crystal, symmetry, case, theory, remark, result, lab value
MoPO4, No. 63, -, HSE06, not the ground state, calculated widest gap in the density of states around E_F 2.340 eV; calculated energy gap between occupied and unoccupied states 2.340 eV; maximum local spin moment 1.993 Bohr magnetons, -
Cd3PCl3, Pm, "As substituting for P, 1 in 4", HSE12+SOC, -, calculated widest gap in the density of states around E_F 2.317 eV; calculated energy gap between occupied and unoccupied states 2.317 eV, undoped Cd3PCl3 (phase not stated): optical gap 2.7 eV (UV-visible absorption)
CuAgAsO4, No. 82, -, PBEsol, -, calculated widest gap in the density of states around E_F 0.588 eV, -
Cs2SrSn2Se4, C2/m, "neutral Se vacancy (3-fold site), 27-atom cell", r2SCAN+D3(BJ)-ATM, -, calculated widest gap in the density of states around E_F 0.901 eV; calculated energy gap between occupied and unoccupied states 0.356 eV, -